uklonskovite (NaMg(SO$_4$)F·2H$_2$O) by r²SCAN + spin-orbit coupling -> valence-band spin splitting 0.00 meV, valence-band linear Rashba/Dresselhaus spin-splitting coefficient 0.00 eV Å, spin-splitting energy ΔE (CB) 0.00 meV, k-linear conduction-band spin-splitting coefficient 0.00 eV Å